DFT results

compound & space group & case & method & remark & surface energy [J m-2] \\
\hline
LiSn2Te3 & P4/mmm & (110) surface & DFT (r2SCAN) & - & 0.19 \\
Nb$_3$S$_4$Se$_2$ & P4$_2$/n & (210) facet & DFT (PBEsol) & perhaps lowered by a distortion & 0.57 \\
Be8Ge8BiP15 & P1 & (100) surface & DFT (r2SCAN) & may be polar & 1.04 \\
NbRe$_5$Ta$_4$ & I4/mmm & (100) facet & DFT (r2SCAN) & - & 3.40 \\
CoPdPt & R-3m & (0001) surface & DFT (r2SCAN) & - & 1.33 \\
LaPt$_9$Y$_2$ & R$\bar{3}$m & (10$\bar{1}$1) facet & DFT (r2SCAN) & - & 1.67 \\
CsCu$_7$ & C2/m & (001) facet & r2SCAN+rVV10 & - & 0.09 \\
AsLiSr & P$\bar{6}$m2 & (10$\bar{1}$1) facet & r2SCAN+rVV10 & may be polar & 0.77 \\
Mg5Sb4O15 & P1 & (-125) surface & DFT (r2SCAN) & may be polar & 1.59 \\
Ba$_4$Cs$_5$Nb$_4$O$_{16}$ & Cmmm & (010) facet & r2SCAN+rVV10 & - & 0.07 \\
Al$_2$C$_3$W & Cmc2$_1$ & (010) facet & DFT (r2SCAN) & - & 2.06 \\
LiRuScTe & F$\bar{4}$3m & (110) facet & DFT (r2SCAN) & - & 0.96 \\
BNZr$_2$ & P6$_3$/mmc & (10$\bar{1}$3) facet & DFT (r2SCAN) & - & 2.28 \\
AlGa$_3$Ir$_4$ & Im$\bar{3}$m & (321) facet & DFT (r2SCAN) & - & 1.59 \\
K2HgO2 & I4/mmm & (001) surface & r2SCAN+D4 & - & 0.32 \\
MoSb$_2$Te & P$\bar{1}$ & (103) facet & DFT (r2SCAN) & - & 0.47 \\
KLa$_2$Te$_3$ & P6$_3$/mmc & (10$\bar{1}$1) facet & DFT (PBEsol) & - & 0.51 \\
Ge$_2$O$_6$Ti & C2/c & (100) facet & DFT (r2SCAN) & - & 0.66 \\
Bi$_4$KPtRh$_3$Sr & P4/nmm & (001) facet & r2SCAN+rVV10 & - & 0.42 \\
hexagonal Co$_2$Ge & P6$_3$/mmc & (11$\bar{2}$0) facet & DFT (r2SCAN) & perhaps lowered by a distortion & 1.41 \\
AcNi2As2 & P4/nmm & (112) surface, no spin & DFT (r2SCAN) & - & 0.88 \\
Al$_2$GaInSb$_4$ & I$\bar{4}$2m & (001) facet & r2SCAN+rVV10 & - & 0.86 \\
Ir$_2$RuZn$_9$ & P$\bar{3}$m1 & (0001) facet & DFT (r2SCAN) & - & 1.10 \\
IrRe$_3$YZr & P6$_3$mc & (10$\bar{1}$2) facet & DFT (r2SCAN) & - & 2.58 \\
C$_{13}$Ti$_3$W$_{10}$ & R$\bar{3}$m & (01$\bar{1}$2) facet & DFT (r2SCAN) & - & 3.46 \\
BSe & R3m & (0001) facet & r2SCAN+rVV10 & - & 0.15 \\
CsHfN$_4$Re & Pna2$_1$ & (100) facet & r2SCAN+rVV10 & may be polar & 0.89 \\
HfZr2TiC2N2 & Cmmm & (021) surface & DFT (PBEsol) & - & 1.70 \\
Ba$_5$I$_2$O$_9$Ru$_2$ & P6$_3$mc & (10$\bar{1}$3) facet & r2SCAN+rVV10 & may be polar & 0.83 \\
P$_8$Ta$_6$TiW & Cmm2 & (111) facet & DFT (r2SCAN) & - & 2.31 \\
Mo$_2$O$_{11}$Ta$_2$ & R$\bar{3}$m & (0001) facet & r2SCAN+rVV10 & - & 0.26 \\
CuO & P$\bar{1}$ & (001) facet & r2SCAN+U+rVV10 & - & 1.43 \\